DFT results

* short-circuited TiN(111)/Al0.67Sc0.33N(0001)/TiN(111) capacitor with a wurtzite film and Ti-terminated electrodes, 8 cation planes thick, ordered alloy with zigzag chains of the rarer cation, rock-salt TiN strained to fit the film, abrupt single-domain model, polarized from bottom to top, with one added N atom in the layer of cation plane 4 from the bottom, one per 55 Å², neutral cell: LDA on r2SCAN+rVV10 geometries (remark: not checked against measurements; the electrode is strained by up to 5.6%) formation energy of the inserted nitrogen atom relative to N2 at 0 K, uncorrected 1.85 eV